DFT results

transition state for S penetration into the Si-terminated IrSi(011) surface, axes b < a < c, 1.3 S atoms/nm², between its most stable site up to 2.15 Å deep and that 2.15 to 4.3 Å deep; rev-vdW-DF2 (remark: a whole plane shifted sideways, so it may depend on the slab's size); frozen-host vibration frequency of the sulfur atom for the softer of its two modes transverse to the path: 193 cm^-1; frozen-host vibration frequency of the sulfur atom for the harder of its two modes transverse to the path: 444 cm^-1